Crystal	Space group	Case	Functional	Remark	Result
triclinic CdNbO7VZn	P1, No. 1	bismuth substitutional on cadmium, 1 out of 4	r²SCAN	-	net spin moment of the cell 1 μB; largest spin moment on one atom 0.390 μB
TiNbCN	R3m	Mn substituting for Ti, 1 in 7	HSE03	-	net spin moment of the cell 4.075 μB; largest spin moment on one atom 3.276 μB
I2NbS2	-	tellurium substitutional on iodine in a sheet, Te doping level: 8.33%	r²SCAN	-	net spin moment of the cell 1 μB; largest spin moment on one atom 0.409 μB
InGaS2	P-6m2	P substituting for S (next to 3 Ga), 6.25% P	PBE+D3(BJ)	doubtful: the moment doesn't fit the electron count, so bands are partly filled on this k-mesh	net spin moment of the cell 0.563 μB; largest spin moment on one atom 0.098 μB
hexagonal BrCo2P	P-6m2, No. 187	iron substitutional on cobalt, Fe doping level: 25%	GGA-PBE	doubtful	net spin moment of the cell 1.968 μB
ilmenite-type NaNbO3	R-3	neutral Nb-on-Na antisite, 40-atom cell	GGA-PBEsol	-	net spin moment of the cell 2 μB
monoclinic Al3InN4	Cm, No. 8	neutral nitrogen-site vacancy (site 3 of 4), calculated in a cell of 32 atoms	GGA-PBEsol	doubtful: the moment doesn't fit the electron count, so bands are partly filled on this k-mesh	net spin moment of the cell 0.526 μB; largest spin moment on one atom 0.047 μB
rhombohedral CeLi8O6	R-3, No. 148	neutral lithium-site vacancy (3-fold site), calculated in a cell of 30 atoms	GGA-PBEsol	-	net spin moment of the cell 0.987 μB; largest spin moment on one atom 0.108 μB
calcite-type BFeO3	-	indium substitutional on iron, 1 out of 8	GGA-PBEsol	-	net spin moment of the cell 4.998 μB; largest spin moment on one atom 3.901 μB
monoclinic Al2AsP	Cm, No. 8	neutral arsenic-site vacancy (site 3 of 3), calculated in a cell of 48 atoms	revTPSS	doubtful	net spin moment of the cell 0.199 μB; largest spin moment on one atom 0.009 μB
antifluorite Li2Se	Fm-3m	As substituting for Se, 1 in 16	r²SCAN	-	net spin moment of the cell 1 μB; largest spin moment on one atom 0.312 μB
InGaAs2	P3m1	neutral As-on-In antisite, 36-atom cell	PBE+D4	doubtful	net spin moment of the cell 0.245 μB; largest spin moment on one atom 0.084 μB